At the MACE-MPA-0 (machine-learned potential) level, Ti5RuAl10 [P4mm, tetragonal] shows a bulk modulus of 131 GPa. At the PET-OMAD-S (machine-learned potential) level, In2GaAlSb3As [Pm, monoclinic] shows a bulk modulus of 48 GPa. According to MACE-MPA-0 (machine-learned potential), Co3RuSi8 [Pm-3m] has a bulk modulus of 176 GPa. At the MACE-MPA-0 (machine-learned potential) level, NiCu4 [C2/m] shows a bulk modulus of 141 GPa. According to PET-OMat-S (machine-learned potential), RhNiPb4 [I422, tetragonal] has a bulk modulus of 69 GPa. According to MACE-MPA-0 (machine-learned potential), Fe3PtNi8 [Pmmm] has a bulk modulus of 215 GPa. At the GGA-PBEsol level, HgZn2Se3 [Imm2, orthorhombic] shows a bulk modulus of 61 GPa. At the SevenNet-0+D3(BJ) (machine-learned potential) level, ordered Ga0.2Al0.8N [R3m, rhombohedral] shows a bulk modulus of 204 GPa.